First-principles data

orthorhombic SrHgS4C4N4 (I222), gap: HSE06, wavelength: 589, thickness: 500
functional: r²SCAN with independent particles and HSE06's gap, at 589 nm
refractive index at 589 nm, if that lies below the direct gap: 2.02
birefringence at 589 nm, if that lies below the direct gap: 0.600

monoclinic CsSbS2 (C2/c), gap: HSE06, wavelength: 589, thickness: 500
functional: r²SCAN+rVV10 with independent particles and HSE06's gap, at 589 nm
refractive index at 589 nm, if that lies below the direct gap: 2.41
birefringence at 589 nm, if that lies below the direct gap: 0.700

Ba3Ga2N4 (Pnna), gap: HSE06, wavelength: 589, thickness: 500
functional: r²SCAN with independent particles and HSE06's gap, at 589 nm
refractive index at 589 nm, if that lies below the direct gap: 2.60
birefringence at 589 nm, if that lies below the direct gap: 0.080

Pb2(BO3)F (P1), gap: HSE06, wavelength: 589, thickness: 500
functional: r²SCAN with independent particles and HSE06's gap, at 589 nm
refractive index at 589 nm, if that lies below the direct gap: 2.07
birefringence at 589 nm, if that lies below the direct gap: 0.155

KOCN (Ima2), gap: HSE06, wavelength: 589, thickness: 500
functional: r²SCAN with independent particles and HSE06's gap, at 589 nm
refractive index at 589 nm, if that lies below the direct gap: 1.60
birefringence at 589 nm, if that lies below the direct gap: 0.209

LiBO2 (I-42d), gap: HSE06, wavelength: 589, thickness: 500
functional: r²SCAN with independent particles and HSE06's gap, at 589 nm
refractive index at 589 nm, if that lies below the direct gap: 1.66
birefringence at 589 nm, if that lies below the direct gap: 0.010

monoclinic ordered CsBr2.25Cl0.75 (Pm), gap: HSE06, wavelength: 589, thickness: 500
functional: r²SCAN+rVV10 with independent particles and HSE06's gap, at 589 nm
refractive index at 589 nm, if that lies below the direct gap: 2.11
birefringence at 589 nm, if that lies below the direct gap: 0.758

tetragonal cesium arsenate (I-42m), gap: HSE06, wavelength: 589, thickness: 500
functional: r²SCAN with independent particles and HSE06's gap, at 589 nm
refractive index at 589 nm, if that lies below the direct gap: 1.68
birefringence at 589 nm, if that lies below the direct gap: 0.004